DFT results

According to Meep, on r2SCAN with the gap of VASP's G0W0 from r2SCAN, FeGa2N3 (Cmc21) (gap: G0W0, wavelength: 193, period: 100, width: 30, height: 150) has an extinction ratio of the wire-grid polarizer at 193 nm of 29.8 dB and a wire grid polariser transmission at 193 nm of 31 %. At the Meep, on r2SCAN with the gap of G0W0 from r2SCAN level, ThCN (C2/m) (gap: G0W0, wavelength: 193, period: 100, width: 30, height: 150) shows an extinction ratio of the wire-grid polarizer at 193 nm of 29.1 dB and a wire grid polariser transmission at 193 nm of 27 %. According to Meep, on r2SCAN+rVV10 with the gap of HSE06, mercury indium sulfide (I-4, #82) has an extinction ratio of the wire-grid polarizer at 193 nm of 34.5 dB and a wire grid polariser transmission at 193 nm of 23 %. At the Meep, on r2SCAN with the gap of HSE06 level, NaPb2IO6 (Pa-3) shows an extinction ratio of the wire-grid polarizer at 193 nm of 36.0 dB and a wire grid polariser transmission at 193 nm of 21 %.